DFT results

PET-OMAD-S (machine-learned potential) run on GaTi4GeN2 [No. 187] finished: shear modulus (Hill average) = 97.47 GPa, Young's modulus (Hill average) = 242.0 GPa, elastic constant C11 = 264.8 GPa, elastic constant C12 = 88.45 GPa, elastic constant C13 = 106.8 GPa, elastic constant C33 = 270.5 GPa
MACE-MPA-0 (machine-learned potential) run on Hf2AsP [No. 166] finished: shear modulus (Hill average) = 67.26 GPa, Young's modulus (Hill average) = 170.9 GPa, elastic constant C11 = 216.7 GPa, elastic constant C12 = 62.77 GPa, elastic constant C13 = 94.36 GPa, elastic constant C33 = 180.4 GPa
PET-OMAD-S (machine-learned potential) run on Ba3Sr2Ca [Cmmm] finished: shear modulus (Hill average) = 6.54 GPa, Young's modulus (Hill average) = 16.11 GPa, Poisson's ratio (Hill average) = 0.232, longitudinal speed of sound in a polycrystal = 2.384 km/s, transverse speed of sound in a polycrystal = 1.408 km/s, elastic Debye temperature = 123.9 K
MACE-MPA-0 (machine-learned potential) run on ZnAl3Au2Sc3 [No. 8] finished: shear modulus (Hill average) = 49.55 GPa, Young's modulus (Hill average) = 124.5 GPa, highest zone-centre vibration of the computed cell = 325.0 cm⁻¹, Poisson's ratio (Hill average) = 0.256, longitudinal speed of sound in a polycrystal = 4.721 km/s, transverse speed of sound in a polycrystal = 2.704 km/s
SevenNet-l3i5 (machine-learned potential) run on Ge3Sn2Pb3 [No. 42] finished: shear modulus (Hill average) = 5.57 GPa, Young's modulus (Hill average) = 15.92 GPa, highest zone-centre vibration of the computed cell = 200.2 cm⁻¹, Poisson's ratio (Hill average) = 0.429, longitudinal speed of sound in a polycrystal = 2.620 km/s, transverse speed of sound in a polycrystal = 0.925 km/s
r²SCAN run on NiMg6O8 [No. 225] finished: shear modulus (Hill average) = 116.2 GPa, Young's modulus (Hill average) = 279.0 GPa, elastic constant C11 = 297.1 GPa, elastic constant C12 = 84.24 GPa, elastic constant C44 = 123.2 GPa, Poisson's ratio (Hill average) = 0.200
PET-MAD-S 1.6 (machine-learned potential) run on Ga8P2As4BiSb [No. 121] finished: shear modulus (Hill average) = 40.05 GPa, Young's modulus (Hill average) = 98.59 GPa, highest zone-centre vibration of the computed cell = 339.2 cm⁻¹, energy of mixing from Ga4PAs2Sb and Ga4PAs2Bi in the P-4m2 structure = 1.388 meV/atom, Poisson's ratio (Hill average) = 0.231, longitudinal speed of sound in a polycrystal = 4.587 km/s
r²SCAN run on Ag4LiNaCl6 [No. 65] finished: shear modulus (Hill average) = 10.05 GPa, Young's modulus (Hill average) = 28.02 GPa, energy of mixing from NaAg2Cl3 and LiAg2Cl3 in the I4/mmm structure = 0.982 meV/atom, Poisson's ratio (Hill average) = 0.394, longitudinal speed of sound in a polycrystal = 3.592 km/s, transverse speed of sound in a polycrystal = 1.501 km/s
PET-OMat-S (machine-learned potential) run on SnFe8Ta3 [No. 160] finished: shear modulus (Hill average) = 70.50 GPa, Young's modulus (Hill average) = 180.4 GPa, elastic constant C11 = 236.8 GPa, elastic constant C12 = 89.54 GPa, elastic constant C13 = 80.89 GPa, elastic constant C33 = 249.2 GPa
PET-OMat-S (machine-learned potential) run on Ni2MoSi3 [No. 26] finished: shear modulus (Hill average) = 94.79 GPa, Young's modulus (Hill average) = 241.5 GPa, Poisson's ratio (Hill average) = 0.274, longitudinal speed of sound in a polycrystal = 6.934 km/s, transverse speed of sound in a polycrystal = 3.869 km/s, elastic Debye temperature = 545.3 K
DFT-LDA run on AlRbF2Cl2 [No. 123] finished: shear modulus (Hill average) = 38.17 GPa, Young's modulus (Hill average) = 94.81 GPa, elastic constant C11 = 142.6 GPa, elastic constant C12 = 21.36 GPa, elastic constant C13 = 34.79 GPa, elastic constant C33 = 91.32 GPa
EAM (force field) run on FeTi3 [No. 223] finished: shear modulus (Hill average) = 41.71 GPa, Young's modulus (Hill average) = 112.5 GPa, elastic constant C11 = 260.0 GPa, elastic constant C12 = 55.34 GPa, elastic constant C44 = 20.52 GPa, highest zone-centre vibration of the computed cell = 450.7 cm⁻¹
SevenNet-0 (machine-learned potential) run on NiPtFe [No. 5] finished: shear modulus (Hill average) = 37.80 GPa, Young's modulus (Hill average) = 105.2 GPa, Poisson's ratio (Hill average) = 0.392, longitudinal speed of sound in a polycrystal = 3.990 km/s, transverse speed of sound in a polycrystal = 1.681 km/s, elastic Debye temperature = 241.9 K
r²SCAN run on ZnSiAsP [No. 24] finished: shear modulus (Hill average) = 54.37 GPa, Young's modulus (Hill average) = 134.7 GPa, energy of mixing from ZnSiP2 and ZnSiAs2 in the I-42d structure = 8.074 meV/atom, Poisson's ratio (Hill average) = 0.238, longitudinal speed of sound in a polycrystal = 6.203 km/s, transverse speed of sound in a polycrystal = 3.636 km/s
MACE-MPA-0 (machine-learned potential) run on LuBiO2 [R-3m] finished: shear modulus (Hill average) = 43.20 GPa, Young's modulus (Hill average) = 116.2 GPa, elastic constant C11 = 195.3 GPa, elastic constant C12 = 73.76 GPa, elastic constant C13 = 73.99 GPa, elastic constant C33 = 309.5 GPa
PET-OMat-S (machine-learned potential) run on Pt6ZnMg [No. 225] finished: shear modulus (Hill average) = 64.40 GPa, Young's modulus (Hill average) = 173.4 GPa, highest zone-centre vibration of the computed cell = 277.5 cm⁻¹, energy of mixing from MgPt3 and ZnPt3 in the Pm-3m structure = 1.608 meV/atom, Poisson's ratio (Hill average) = 0.346, longitudinal speed of sound in a polycrystal = 4.006 km/s